First-principles data

cubic CsGeI3 (Pm-3m) was studied in DFT-PBEsol, where its shear modulus (VRH average) equals 12.96 GPa, its Hill-averaged Young's modulus equals 32.40 GPa, its elastic constant C11 equals 48.68 GPa, its elastic constant C12 equals 8.07 GPa and its elastic constant C44 equals 9.52 GPa.
Within PBE+U, GdB2C2 (P4/mbm) is found to have a formation energy from the elements of -0.41 eV/atom.